Computed values

Compound	Symmetry	Theory	Energy relative to competing phases [meV/atom]	Density of states at the Fermi energy [per eV per atom]
InNb₂Ti₂	No. 129	DFT-r2SCAN	23	1.04
In₂RhRu	No. 225	r2SCAN+rVV10	43	0.31